Simulation summary

When AgHgO4P (Fdd2) is calculated with r2SCAN, the distance to the next valence band is 0.18 eV. When C12H8FN3 (P-1) is calculated with r2SCAN+rVV10, the distance to the next valence band is 0.01 eV. We ran r2SCAN on ordered Rb1.5K0.5ZnPb (Pm) and found that its distance to the next valence band is 0.45 eV. We ran r2SCAN+rVV10 on C11H17NO2 (P21) and found that its distance to the next valence band is 0.00 eV. We ran r2SCAN+rVV10 on RaBrCl (Pnma) and found that its distance to the next valence band is 0.00 eV. When Ac3HoK4S8 (R-3m) is calculated with r2SCAN+rVV10, the distance to the next valence band is 0.00 eV. We ran r2SCAN+rVV10 on K3La2Se6Tb (C2/m) and found that its distance to the next valence band is 0.00 eV. We ran r2SCAN+rVV10 on IMgTeTl (P3m1) and found that its distance to the next valence band is 0.61 eV. When CaAl2Ge2O8 (P-3) is calculated with r2SCAN, the distance to the next valence band is 0.02 eV. When Br6IrNaRb2 (P-3m1) is calculated with r2SCAN+rVV10, the distance to the next valence band is 0.01 eV. When C8H10O8 (P21/c) is calculated with r2SCAN+rVV10, the distance to the next valence band is 0.00 eV. We ran r2SCAN+rVV10 on AgNO2 (C2) and found that its distance to the next valence band is 1.08 eV. When As2Fr2S6Sn (P-3m1) is calculated with r2SCAN+rVV10, the distance to the next valence band is 0.29 eV. When C18H20N2O6S2 (C2) is calculated with r2SCAN+rVV10, the distance to the next valence band is 0.53 eV. We ran r2SCAN on BaNa2O14Si4Ti2 (Ima2) and found that its distance to the next valence band is 0.10 eV. When Be2F5Tl (C2/c) is calculated with r2SCAN, the distance to the next valence band is 0.00 eV.